First-principles data

compound & space group & method & calculated E$_{gap}$ (HOMO-LUMO) [eV] \\
\hline
cadmium aluminum bismuth oxide (Cd$_{2}$AlBiO$_{6}$) & R3, No. 146 & DFT-HSE06 & 2.167 \\